rhombohedral PbSc₂Te₄ [R-3m]
functional: HSE06+D3
magnetic moment: 0.00 μB/atom